With DFT-r2SCAN, we obtain for orthorhombic Hf1 O4 W1 (#65) (-1% uniaxial strain along [001]) a volume of 11.9 Å3/atom.